First-principles data

Ca2LaNbO6 [P21/c] (+0.5% uniaxial strain along [001]) was studied in HSE, where its theoretical band gap Eg equals 4.83 eV.